Computed values

- rhombohedral Al<sub>3</sub>Zr<sub>10</sub>N<sub>16</sub> in R-3m: r2SCAN meta-GGA incompressibility 219 GPa
- rhombohedral HfGeSe<sub>3</sub> in R3m: r²SCAN+D4 magnetization M 0.00 μB/atom
- fülöppite Pb<sub>3</sub>Sb<sub>8</sub>S<sub>15</sub>: DD-RSH-CAM with r²SCAN's spin-orbit coupling calculated VBM–CBM gap 2.20 eV [measured: band gap = 1.6 eV (fülöppite)]
- monoclinic MnPdPt<sub>2</sub>O<sub>6</sub> in P2/m: Boltzmann equation in the hybrid HSE06 (remark: without scattering by spins) lattice thermal conductivity anisotropy ratio κ<sub>max</sub>/κ<sub>min</sub> at room temperature (BTE, HSE06) 1.55, lowest directional lattice thermal conductivity at room temperature from the Boltzmann transport equation with HSE06 22.09 W/m·K, average lattice thermal conductivity at room temperature (HSE06) 27.9 W/m·K